We ran r2SCAN on NiAgZn2 (No. 123) and found that its net magnetic moment μ is 0.06 μB/atom.

When Cs2KCdF6 (Fm-3m) is calculated with r2SCAN, the net magnetic moment μ is 0.10 μB/atom.

When NbCo6Al5 (No. 65) is calculated with r2SCAN, the net magnetic moment μ is 0.00 μB/atom.

We ran r2SCAN on Gd2MnN3 (No. 71) and found that its net magnetic moment μ is 0.00 μB/atom.

When CuCrZrS4 (No. 10) is calculated with r2SCAN, the net magnetic moment μ is 0.00 μB/atom.

We ran r2SCAN+U on Li4Mn(BO3)2 (No. 58) and found that its net magnetic moment μ is 0.00 μB/atom.

When PuBO3 (P21/m) is calculated with r2SCAN, the net magnetic moment μ is 1.00 μB/atom.

We ran r2SCAN+U on Pb5MnSb2O11 (No. 63) and found that its net magnetic moment μ is 0.00 μB/atom.

When InPuO4(OH)2 (No. 2) is calculated with r2SCAN, the net magnetic moment μ is 0.00 μB/atom.

We ran r2SCAN on RuZn3 (I4/mmm) and found that its net magnetic moment μ is 0.00 μB/atom.

We ran r2SCAN+rVV10 on CdMnIn4Se8 (No. 81) and found that its net magnetic moment μ is 0.00 μB/atom.

We ran r2SCAN on YTa2Co9 (No. 166) and found that its net magnetic moment μ is 1.15 μB/atom.

When ScTiCo4 (No. 216) is calculated with r2SCAN, the net magnetic moment μ is 0.66 μB/atom.

We ran r2SCAN on Ti4TaMo (No. 12) and found that its net magnetic moment μ is 0.00 μB/atom.

We ran r2SCAN on MnRh3 (No. 221) and found that its net magnetic moment μ is 0.00 μB/atom.

When MnTaTe2 (No. 64) is calculated with r2SCAN+rVV10, the net magnetic moment μ is 0.00 μB/atom.

When Ba3CuTa2O9 (C2/m) is calculated with r2SCAN, the net magnetic moment μ is 0.00 μB/atom.

When Sc6Zr2Ti (No. 136) is calculated with r2SCAN, the net magnetic moment μ is 0.00 μB/atom.

When CsNiUTe3 (No. 63) is calculated with r2SCAN+rVV10, the net magnetic moment μ is 0.00 μB/atom.

When La4FeAl (No. 2) is calculated with r2SCAN, the net magnetic moment μ is 0.00 μB/atom.

When La2Fe2O3S2 (No. 139) is calculated with r2SCAN, the net magnetic moment μ is 0.00 μB/atom.

When MnH2P4O12 (P21/c) is calculated with r2SCAN+U, the net magnetic moment μ is 0.00 μB/atom.

When K3Y2NpS6 (C2/m) is calculated with r2SCAN+rVV10, the net magnetic moment μ is 0.00 μB/atom.

We ran r2SCAN on Gd2ZnO4 (C2/m) and found that its net magnetic moment μ is 0.00 μB/atom.

We ran r2SCAN+U on Co2O(PO4) (No. 141) and found that its net magnetic moment μ is 0.00 μB/atom.

We ran r2SCAN+rVV10 on BaCaBi (No. 129) and found that its net magnetic moment μ is 0.33 μB/atom.

When C7H10CuO10 (No. 2) is calculated with r2SCAN+rVV10, the net magnetic moment μ is 0.04 μB/atom.

We ran r2SCAN on MgIrAsO6 (No. 163) and found that its net magnetic moment μ is 0.00 μB/atom.

When TiFeNiIr (No. 47) is calculated with r2SCAN, the net magnetic moment μ is 0.67 μB/atom.

We ran r2SCAN on VRh4Zn2In (No. 123) and found that its net magnetic moment μ is 0.00 μB/atom.

We ran r2SCAN on Nb2Cr2C3 (No. 12) and found that its net magnetic moment μ is 0.00 μB/atom.

When FeZn3 (No. 194) is calculated with r2SCAN, the net magnetic moment μ is 0.27 μB/atom.